We ran r2SCAN on the (011) surface of CaLaIr2Ga [Imm2] (ending in Ga over Ir and Ca and, on the other side, ending in Ir over La) and found that its average surface formation energy is 1.19 J/m^2 and its isotropic part of the mean tensile surface stress is 0.6 N/m.
We ran r2SCAN on a (001) slab of Ba4CaMg [P4/mmm] (top layer Ba, then Ca and, on the other side, top layer Ba, then Mg) and found that its average surface formation energy is 0.27 J/m^2 and its isotropic part of the mean tensile surface stress is 0.2 N/m.
We ran r2SCAN on the (11-1) surface of Sn2OF5 [C2/m] (ending in F over F, F, Sn and F and, on the other side, ending in F over SnO) and found that its average surface formation energy is 0.52 J/m^2 and its isotropic part of the mean tensile surface stress is 0.3 N/m.
We ran r2SCAN on the (20-1) surface of Mn4As3 [C2/m] (ending in half a plane of Mn over MnAs and, on the other side, ending in half a plane of Mn over Mn and As) and found that its average surface formation energy is 0.79 J/m^2 and its isotropic part of the mean tensile surface stress is 0.8 N/m.